Simulation summary

The (110) facet of MnCo3B2 (Fmm2) (d_slab = 5.4 Å) was studied in HSE03, where its magnetic moment equals 1.46 μB/atom.
In experiments on Ni (fcc, Fm-3m), the saturation moment per atom is 0.606 μB (0 K). hcp Ni (P63/mmc) was studied in r²SCAN, where its magnetic moment equals 0.73 μB/atom.
CoPtNi2 (I-4m2) was studied in LDA, where its magnetic moment equals 0.82 μB/atom.
Within optPBE-vdW, Mn2AlO6 (P-31m) is found to have a magnetic moment of 0.56 μB/atom.